Calculated properties

Zn solute at the Σ7(321)[-111] STGB of fcc Cu, substitutional at a Cu site 1.8 Å from the GB plane, one solute per 0.96 nm² by r2SCAN (remark: this method missed its lab check) → segregation energy from a substitutional site in bulk Cu (negative if bound) -0.07 eV